First-principles data

* AgCuF8 (silver copper fluoride) (C2/m): DFT-PBE maximum magnetic moment on an individual atom 0.08 μB, magnetization 0.03 T, absolute DOS spin polarization at E_F 64 %, ferromagnetic stabilization energy relative to the lowest competing magnetic order 10 meV per magnetic atom
* Eu-Pt-Ga compound EuPtGa (Pnma): DFT-PBE maximum magnetic moment on an individual atom 6.64 μB, magnetization 0.00 T, absolute DOS spin polarization at E_F 0.0 %, ferromagnetic stabilization energy relative to the lowest competing magnetic order -2 meV per magnetic atom
* iron oxyfluoride (FeOF) (Pbca): r2SCAN+U maximum magnetic moment on an individual atom 3.83 μB, magnetization 0.00 T, ferromagnetic stabilization energy relative to the lowest competing magnetic order -234 meV per magnetic atom [experiment: FeOF (P42/mnm): ordered moment = 4.8 μB (for Fe, 4.2 K)]
* MgVO2 (magnesium vanadium oxide) (R-3m): DFT-PBE maximum magnetic moment on an individual atom 1.81 μB, magnetization 0.00 T, ferromagnetic stabilization energy relative to the lowest competing magnetic order -490 meV per magnetic atom